DFT results

1. rock-salt TiC in Fm-3m, +1% uniaxial strain along [111]: LDA electronic density of states near the Fermi level (within about 0.2 eV) 0.154 states/eV per atom, average band velocity magnitude at EF 5.358 10⁵ m/s, E_strain 1.327 meV/atom, uniaxial stress (tension positive) 4.483 GPa
2. η-AuSn4 in Ccce, #68: rMS-RPBEl electronic density of states near the Fermi level (within about 0.2 eV) 0.431 states/eV per atom
3. BaMg6Al2 in P4/mmm, #123: OFR2 (remark: doubtful) electronic density of states near the Fermi level (within about 0.2 eV) 0.449 states/eV per atom
4. Co3In2Ge in Cmmm, #65: rev-vdW-DF2 electronic density of states near the Fermi level (within about 0.2 eV) 0.703 states/eV per atom
5. RuSi2 in P4/mmm, #123: MS2 electronic density of states near the Fermi level (within about 0.2 eV) 0.278 states/eV per atom, average band velocity magnitude at EF 4.182 10⁵ m/s
6. LaCr2Si2C in P4/mmm, +1% uniaxial strain along [001]: r2SCAN electronic density of states near the Fermi level (within about 0.2 eV) 0.574 states/eV per atom, E_strain 1.135 meV/atom, uniaxial stress (tension positive) 2.413 GPa
7. InGe in Fd-3m, #227: PBEsol+SOC electronic density of states near the Fermi level (within about 0.2 eV) 0.533 states/eV per atom
8. ZrRhPdAu in Pmmm, #47, uniaxial [010] strain of -0.8%: PBEsol electronic density of states near the Fermi level (within about 0.2 eV) 0.179 states/eV per atom, average band velocity magnitude at EF 3.780 10⁵ m/s, E_strain 0.587 meV/atom, uniaxial stress (tension positive) -1.515 GPa